a 3-atom Mo cluster on bare Si(100), with buckled dimers (p(2×2)); r2SCAN+rVV10 (remark: this method missed its lab check; reactions weren't searched for, so a lower one may exist); energy of a form that breaks surface bonds, relative to the lowest intact form: -0.09 eV
carbon (No. 227), Rh substitutional, +1 charge state, 1 × 10²⁰ defects per cm³, excluding phonon scattering by free carriers; r2SCAN + T-matrix and Boltzmann transport (remark: this method missed its lab check on dopants that give free carriers); mean phonon-defect scattering rate (4 THz): 7.1 ns⁻¹; mean phonon-defect scattering rate (6 THz): 880 ns⁻¹; mean phonon-defect scattering rate (8 THz): 110 ns⁻¹; mean phonon-defect scattering rate (12 THz): 46 ns⁻¹; mean phonon-defect scattering rate (16 THz): 83 ns⁻¹; mean phonon-defect scattering rate (24 THz): 100 ns⁻¹
amorphous Al2O3 with 7.2 F per nm², HfCl4 adsorbed, 1.11 nm² cell; rev-vdW-DF2//r2SCAN+rVV10 (remark: not checked against measurements; includes a rearrangement of the surface; one patch of a glass that a learned potential made; the slab has a lower form); molecular adsorption energy (negative if bound): -1.13 eV
additional copper atom in an amorphous Si-rich SiN:H matrix with 13 atomic percent hydrogen, charge 0 e, most stable site in each amorphous cell, cell-averaged; DD-PBE0 on r2SCAN geometries (remark: not checked against measurements; the glass is a bond-switching model; the guest binds to a flaw of the glass in some cells); solution energy (against a free Cu atom): -1.27 eV
cadmium sulfide (No. 186), slip by 1/3[11̄00] on the (0001) plane, glide set, εzz = +3% with z normal to the slip plane, energies as enthalpies at the resulting constant σzz; LDA on r2SCAN geometries (remark: not checked against measurements); unstable stacking fault energy (relaxed only along the normal): 619 mJ/m²; fault energy after the whole slip (relaxed only along the normal): 8.3 mJ/m²
Ru(0001) at a terrace loading of 8.9 O/nm², etch step *RuO2 + *O → RuO3(g) (the Ru is an adatom, and takes O from the terrace), A = 1.01 nm² per surface cell; transition-state theory on rev-vdW-DF2//r2SCAN+rVV10 (remark: not checked against measurements; the products lie above the transition state); log10 of the rate constant of crossing the barrier in s⁻¹ (25 °C): 5.2; log10 of the rate constant of crossing the barrier in s⁻¹ (250 °C): 8.6; log10 of the rate constant of crossing the barrier in s⁻¹ (600 °C): 10.5
rutile TiO2 with 2 Sc for Ti and 1 O vacancy in 16 formula units, lowest arrangement found, stress-free, space group P1; r2SCAN+rVV10 (remark: not checked against measurements; the rutile cell can't hold a distortion that may lower it); calculated band gap: 2.43 eV
gas-phase dissociative electron attachment e⁻ + SiF3(OMe) → SiF3⁻ + OCH3; PBE0-D3(BJ)//ωB97X-D3(BJ) (remark: not checked against measurements); thermochemical threshold energy at 0 K: 2.79 eV
Mo_Ta substitutional defect in amorphous Ta₃₆Si₁₄N₅₀, averaged over sites; PBEsol on r2SCAN geometries (remark: not checked against measurements; a learned potential made the glass; only 1 site gave a value); substitution energy (against bulk Mo and bulk Ta): 0.66 eV
isolated neutral Tc–In diatomic system, lowest electronic state found, classical scattering, repulsive part of the potential, vs. center-of-mass energy; scalar-relativistic r2SCAN (remark: not checked against measurements); momentum-transfer cross section (at 100 eV): 5.23 Å²; momentum-transfer cross section (at 300 eV): 3.29 Å²; momentum-transfer cross section (at 1000 eV): 1.86 Å²; momentum-transfer cross section (at 3000 eV): 1.02 Å²
RhHg₂ intermetallic (No. 123), r2SCAN-optimized geometry; r2SCAN + Boltzmann transport with a constant mean free path (remark: not checked against measurements); transverse orbital magnetoresistance Δρ/ρ (averaged over three axes, with field times mean free path at 100 T nm): 0.91 %; transverse orbital magnetoresistance Δρ/ρ (averaged over three axes, with field times mean free path at 1000 T nm): 23 %; longitudinal orbital magnetoresistance Δρ/ρ (averaged over three axes, with field times mean free path at 100 T nm): 0.24 %; longitudinal orbital magnetoresistance Δρ/ρ (averaged over three axes, with field times mean free path at 1000 T nm): 7.5 %
amorphous InGaZnO₄ generated with a cooling rate of 3 K/ps, Ga atom (bonded to 5 O at 1.91 to 2.14 Å), sample 3, generated by quenching, no defect introduced; r²SCAN (remark: such values missed their lab check; a learned potential made the glass); quadrupole coupling C_Q of ⁷¹Ga: -20.1 MHz; field-gradient asymmetry η: 0.33